Calculated properties

We ran HSE on Al2In3P2Sb3 (R3m, #160) and found that its calculated direct band gap is 0.292 eV.